Formula; Symmetry; System; Method; Remark; Result
β-gallium oxide; C2/m, #12; Tc-on-Ga substitution, charge +1, spin 3/2, on the Ga site with 6 O at a mean 2.00 Å, about Cs symmetry, nucleus: Ga with 4 O at 1.82 to 1.89 Å, 3.36 Å from the atom with the most spin; PBEsol on HSE06 geometries; the isotropic part lacks core polarization; "isotropic hyperfine parameter a(⁶⁹Ga) 17.5 MHz; Ga-69 dipolar hyperfine constant A_dip (A∥ = A_iso + 2A_dip) 1.16 MHz"
CH3CHOH on Me-amd-precovered Rh(111) (2.5 Me-amd/nm²); -; 1.57 nm² cell, Me-amd: N,N'-dimethylacetamidinate; optB88-vdW//rev-vdW-DF2; the same calculation in rev-vdW-DF2 missed its lab check on clean surfaces; E_f [CH4(g)/H2O(g)/H2(g) reference] 1.22 eV
C; #227; substitutional gallium impurity (Ga_C), charge +1, spin 1, about C3v symmetry, nucleus: C with 4 C at 1.49 to 1.56 Å, 1.49 Å from the atom with the most spin, mean of 3 alike; r2SCAN on HSE06 geometries; "probably depends on the cell's size; in a test radical the isotropic part was over 25% off the all-electron value"; "isotropic HFCC for ¹³C -3.80 MHz; dipolar ¹³C hyperfine coupling constant T (A∥ = a_iso + 2T) 1.04 MHz"
wurtzite AlN; #186; zirconium–zirconium defect pair (Zr_Al–Zr_Al), charge -1, spin 1/2, about Cs symmetry, nucleus: Zr with 5 N at 2.10 to 2.79 Å, part of the defect, 2.79 Å from the atom with the most spin; DD-PBE0 on HSE06 geometries; "hardly checked against measurements for such a metal; much of the isotropic part may be the PAW potential's error; the isotropic part is numerically unsure by about 3 MHz; the orbital term is left out, and may be large; the isotropic part lacks core polarization"; isotropic hyperfine parameter a for zirconium-91 -11.6 MHz
wurtzite GaN; -; manganese–scandium defect pair (Mn_Ga–Sc_Ga), charge 0, spin 2, about Cs symmetry, nucleus: Sc with 4 N at 2.05 to 2.09 Å, part of the defect, 3.17 Å from the atom with the most spin; HSE06; transition-metal guests' couplings missed their lab check; "⁴⁵Sc hyperfine tensor eigenvalue closest to zero -0.34 MHz; eigenvalue of the hyperfine matrix A(⁴⁵Sc) with the middle absolute value 0.58 MHz; largest-magnitude principal value of the ⁴⁵Sc hyperfine tensor 1.84 MHz; ⁴⁵Sc contact hyperfine coupling due to core spin polarization -0.26 MHz"
2H-stacked WS2 (P63/mmc) in which fluorine substitutes for 2.08% of the sulfur atoms (impurity density 7.7×10²⁰ cm⁻³); -; bulk layered, fixed cell of the undoped crystal (r2SCAN+rVV10), periodic neutral dopants, mirror-only m site, SOC excluded; TASK on r2SCAN+rVV10 geometries; "not checked against measurements; another form is close in energy, and other methods may prefer it"; "VBM energy of the doped crystal relative to the pristine VBM, after alignment at the host cores -0.013 eV; valence-band-edge spectral weight after doping 97 %; percentage contribution of fluorine to the valence band maximum (VBM) 0.3 %; exchange splitting of the valence band maximum (minority minus majority spin) 0.022 eV; shift of the conduction band minimum on doping, referenced to the host atomic cores 0.001 eV; Bloch character retained by the conduction band edge 85 %"
InAlP2; #115; interstitial manganese (Mn_i); r2SCAN; -; "manganese Bader net charge at a total defect charge of +2 0.94 e; manganese Bader net charge at a total defect charge of +1 0.76 e; manganese Bader net charge at a total defect charge of 0 0.58 e"
Si(001)–Al2O3 interface; -; "O atom (bonded to 2 Si at 1.65 Å with an angle of 149°; 3.5 Å from the defect's centre; 0.2 Å into the Si from the interface) at an O vacancy (charge 0; 2.8 Å into the amorphous Al2O3 from the interface) in a stack"; HSE06 ΔSCF; "atoms' shifts narrowly missed their lab check; one small model of the interface; includes this model's interface dipole"; ΔBE(O 1s) vs. the interior mean of defect-free amorphous Al2O3 -0.37 eV
TiSi; #62; freestanding 1.45-nm-thick (010)-oriented thin film, 8-layer slab; r2SCAN; not checked against measurements; "excess energy with respect to bulk at 0 K 0.256 eV per atom; effective surface energy γ_eff at 0 K (excess energy per nominal area) 2.02 J/m2"
AlSb; F-43m; Sb vacancy at the Sb core of the 30° Shockley partial, Burgers vector 1/6⟨112⟩, line along ⟨110⟩, glide plane (111), core structure: glide set, with its core atoms paired along the line, one defect per 17.5 Å of line; r2SCAN; not checked against measurements; "bulk defect level (+1/-1) above E_v 0.50 eV; bulk defect level (-1/-3) above E_v 0.97 eV"
reaction Al(Me-amd)(C2H5)* → Al(Me-amd)* + C2H5* on Al-terminated NiAl(100); -; Me-amd: N,N'-dimethylacetamidinate; rev-vdW-DF2; this method puts whole depositions too far uphill; reaction energy at infinite separation of the adsorbed species 0.00 eV
amorphous In-Ga oxide (In:Ga = 2:1); -; "O atom (bonded to 3 In and 1 Ga; 2.87 Å from the defect) at an O vacancy holding two H (charge 0; as two H on metals; the missing O was bonded to 2 In and 2 Ga; nearest metals In at 1.9 Å, Ga at 2.1 Å, In at 2.1 Å, Ga at 2.9 Å and Ga at 3.4 Å)"; HSE06 on r2SCAN geometries; "such values missed their lab check; a learned potential made the glass; includes a lasting rearrangement of the glass"; electric quadrupole coupling constant C_Q of the O-17 nucleus -2.03 MHz
Nd-substituted m-phase ZrO2 (P21/c) with a Nd cation fraction of 6.25% and a compensating O-vacancy fraction of 1.56%; -; polar-phase (001) in-plane lattice, ε_∥ = -2%, this phase in its lowest-energy epitaxial orientation, single quasirandom Zr30Nd2O63 supercell; HSE06 on r2SCAN+rVV10 geometries; "not checked against measurements; 4f levels left out"; "HOMO offset relative to the polar Pca2_1 film, with levels aligned at the anions -0.12 eV; conduction band minimum relative to that of the polar Pca21 film (aligned at the anions) 0.02 eV"
TaSi2; P6222; free-standing 1.18 nm diameter [2-1-10] nanowire, 36 atoms per repeat, as Ta12Si24; r2SCAN; "not checked against measurements; partly reconstructed from the ideal cut; magnetic here, unlike the bulk, perhaps spuriously"; "excess energy with respect to bulk at 0 K 0.743 eV per atom; effective surface energy γ_eff at 0 K (excess energy per nominal area) 2.42 J/m2"
bare hexagonal La2O3(0001); -; "O atom (in CHO2; bonded to C, and to 2 La of the surface) of reacted HCOOH (split into CHO2 (on La) and H (on O)), coverage 0.83 per nm²"; HSE06 ΔSCF on r2SCAN+rVV10 geometries; "not checked against measurements; other products may be lower; a little less sure, as it converged slowly"; O 1s binding energy shift relative to O bonded to C in gas-phase HCOOH -2.58 eV
Al(N(CH3)2)3 adsorbed on Al-terminated RuAl(100) precovered with 1.9 tmm per nm²; -; 1.61 nm² cell, tmm: trimethylenemethane; r2SCAN+rVV10//rev-vdW-DF2; the same calculation in rev-vdW-DF2 missed its lab check on clean surfaces; "E_ads (negative if bound) -2.56 eV; change in adsorbate binding energy from the clean surface (positive = weakened, negative = strengthened) 0.56 eV"
MoO2(OH)–OMoO2OH + H2O (aqueous Mo–O cleavage, MoO3 cluster model); -; pure-water hydrolysis, 3 explicit water molecules added; ωB97M-V/SMD//B3LYP-D4; "this method missed its lab check; the metal has fewer neighbors than in many solids, so may react far more easily than its film; the metal may hold too few waters; ωB97M-V's barriers on metals are below measured ones; forms with a further bridge, which can be much lower, were left out"; "activation free energy at 25 °C (largest rise from the reactants or any earlier minimum) 35.4 kJ/mol; log10 of the Eyring rate constant per bond (s⁻¹) in pure water at 25 °C 6.6"
diffusion of the pair of substitutional P and a vacancy on Al sites along the coincidence interface of Al3Sc(111) with Ti-terminated TiN(111); -; lattices matched 1:4 by surface cells, in-plane rotation 0°, TiN lattice strained to fit by -3.4% and -3.4%; PBEsol; "the same calculation in r2SCAN missed its lab check; an idealized interface"; segregation energy referenced to the identical defect in bulk Al3Sc (negative values favor segregation) -0.54 eV
β-phase Si3N4(0001) at coverages of 6.0 NH2 nm⁻² and 6.0 NH nm⁻²; -; reaction N-H* + SiH3Me → N-SiH2Me* + H2 (first ligand exchange), cell area 1.50 nm²; r2SCAN+rVV10; -; "H–H separation in the transition state (bond formed in the reaction) 1.26 Å; TS bond length of the new Si-N bond 1.83 Å; TS bond length of the scissile N-H bond 1.15 Å; TS bond length of the scissile Si-H bond 2.05 Å; lower limit of the transition-state imaginary vibrational frequency 920 cm^-1"
originally bare (1-102) face of alpha-Al2O3 after uptake of 12.3 HF molecules per square nanometer; -; removal of one surface atom as AlF3(g), 1.22 nm² supercell; rev-vdW-DF2//r2SCAN+rVV10; "not checked against measurements; a rebuilt layer, which a real surface needn't reach; an upper bound"; lowest-energy removal cost among the sites examined, any ligands taken off the surface 2.35 eV
a-InGaZnO4 (cooling rate 270 K/ps); -; "O atom (bonded to 1 In and 2 Ga; 3.68 Å from the defect) at an O vacancy with one H 2.1 Å away (charge -1; as H on metal; the missing O was bonded to 1 Ga and 3 Zn; the metals nearest to the vacant site are Ga at 1.7 Å, Zn at 1.8 Å, Zn at 2.0 Å, Zn at 2.6 Å and Zn at 2.7 Å)"; r2SCAN; "such values missed their lab check; a learned potential made the glass; it may ionize in a larger cell; metals trap two of the electrons, and in HSE06 such forms are almost never as stable as charge +1; includes a lasting rearrangement of the glass"; "electric quadrupole coupling constant C_Q of the O-17 nucleus 4.38 MHz; electric-field-gradient (EFG) asymmetry η 0.35"
amorphous In-Ga-Zn oxide (In:Ga:Zn = 2:1:1); -; "O atom (bonded to 3 In; 2.81 Å from the defect) at an O vacancy holding one H (charge +1; as H on metal; the missing O was bonded to 3 In and 1 Zn; nearest metals In at 2.0 Å, Zn at 2.0 Å, In at 2.3 Å, In at 2.4 Å and Ga at 3.2 Å)"; LAK on r2SCAN geometries; "such values missed their lab check; a learned potential made the glass"; electric quadrupole coupling constant C_Q of the O-17 nucleus 4.80 MHz
diamond cubic Si; Fd-3m; B on Si's site next to Ga on Si's site, net spin 0 μB at charge 0 and 1 μB at charge -1; HISS; the spin is unsure; "generalized coordinate change ΔQ, charge states 0/-1 4.21 amu^½ Å; maximum displacement of any atom between the q = 0 and q = -1 geometries 0.47 Å"
clean (10-10) surface of wurtzite ZnO; -; "surface O atom (bonded to 2 Zn, and to W of the adsorbate; level with the adsorbate-free surface's top heavy atom) beside the adsorbed product of the step WF5* → WF4* + F* (earlier: WF6 dissociates at its bond to F), coverage 0.75 × 10¹⁴ cm⁻²"; r2SCAN on r2SCAN+rVV10 geometries; the product may have lower forms; ground-state q_Bader(O) -1.22 e
dissociation of adsorbed CH3NH2 into adsorbed CH2NH2 and H on Mo/Si-terminated tetragonal MoSi2(110); -; -; r2SCAN+rVV10//rev-vdW-DF2; the same calculation in rev-vdW-DF2 missed its lab check; "intrinsic activation energy of the surface step, from the adsorbed reactant 1.53 eV; apparent activation energy relative to the gas-phase reactant 0.11 eV"
additional O atom in a-W64B20N16; -; in one cell, at the most stable site, with nearby atoms W 2.17, W 2.19, W 2.19, W 2.21, N 2.46 Å away; r2SCAN; a learned potential made the glass; "O vib. freq. (lowest of 3, fixed host) 372 cm^-1; O vibrational frequency (host atoms fixed, middle of three modes) 444 cm^-1; highest of the three normal-mode frequencies of oxygen in a rigid host 484 cm^-1"
aqueous cleavage of the Zn-O bond of Zn(OH)(H2O)2-OZn(OH)(H2O)2 (a cluster model of an oxide of In, Ga, Zn or Sn, such as IGZO or ITO) by two HF; -; route starting with metal binding of the new group, in 1 M pre-associated etchant with 3 extra explicit solvent waters; ωB97M-V/C-PCM//B3LYP-D4; "this method missed its lab check; the change with temperature is unreliable; the metal has fewer neighbors than in many solids, so may react far more easily than its film; the metal may hold too few waters; ωB97M-V's barriers on metals are below measured ones; forms with a further bridge, which can be much lower, were left out"; decadic logarithm of the Eyring–Polanyi rate per bond in s⁻¹ at 80 °C with the pre-formed etchant complex at 1 mol dm⁻³ 5.5
a-In-Ga-O (cation ratio In:Ga = 3:1); -; "Ga atom (neighbours O at 1.85, 1.87, 1.90, 2.00 and 2.03 Å; nearest metal Ga at 2.92 Å; 2.24 Å from the defect) at an O vacancy (charge +2; the missing O was bonded to 3 In and 1 Ga; nearest metals In at 2.2 Å, Ga at 2.2 Å, In at 2.3 Å, In at 2.5 Å and In at 3.3 Å)"; r2SCAN; "not checked against measurements; a learned potential made the glass; the structure isn't a minimum in HSE06; without the cell's charged background, about 0.2 eV higher per unit of positive charge; with the core hole its sign may differ"; "Ga 1s binding energy shift in the initial-state approximation, relative to the Ga mean in the pristine film 0.17 eV; initial-state chemical shift of the Ga 1s XPS binding energy from the same atom's defect-free value 0.68 eV"
low quartz (SiO2); -; carbon–vacancy defect pair (C_Si–V_O), total magnetic moment 0 μB for q = +2 and 1 μB for q = +1, metastable configuration at q = +2; r2SCAN; one charge is never the lowest (negative U); "generalized coordinate change ΔQ, charge states +2/+1 3.63 amu^½ Å; maximum displacement of any atom between the q = +2 and q = +1 geometries 0.62 Å"
amorphous phase of In-Ga-Zn-O with 2:1:2 cation stoichiometry; -; in the absence of defects; r2SCAN ΔSCF; "such values missed their lab check; a learned potential made the glass"; "change in the average core-level binding-energy difference O 1s minus In 3d from crystalline In2O3, maximum among 7 quenched samples 0.15 eV; 1σ dispersion over 7 quenched configurations of the change in the site-averaged BE difference, O 1s minus In 3d 0.05 eV; ΔΔE_B(O 1s − Zn 2p), atom-averaged, relative to crystalline ZnO, mean over 7 quenched samples -0.40 eV; change in mean BE difference (O 1s minus Zn 2p) relative to crystalline ZnO, lower extreme of 7 quenched samples -0.49 eV; change in the average core-level binding-energy difference O 1s minus Zn 2p from crystalline ZnO, maximum among 7 quenched samples -0.32 eV; 1σ dispersion over 7 quenched configurations of the change in the site-averaged BE difference, O 1s minus Zn 2p 0.06 eV"
a parallel bilayer of CdI2-type ZnBr2 on GaSe in AbbA AbC stacking; -; sites lettered from the bottom, anions in capitals, strained to a common lattice; optB86b-vdW; not checked against measurements; potential step ΔV (upper minus lower vacuum) 32.5 mV
SiC; P63mc; interstitial N at the Si core of the basal 30° Shockley partial, 4H polytype, Burgers vector 1/3⟨1-100⟩, line along ⟨11-20⟩, glide plane (0001), core structure: glide set, with its core atoms paired along the line, one defect per 12.3 Å of line; r2SCAN; -; "d_NN(N), bulk, q = 0 1.38 Å; net charge on the nitrogen atom from Löwdin population analysis, for the bulk defect with total charge 0 -0.73 e; local magnetic moment of N in the bulk host, charge state 0 (Hirshfeld partitioning) 0.10 μB; defect-induced volume change upon relaxation in the bulk, charge 0 11.5 Å^3"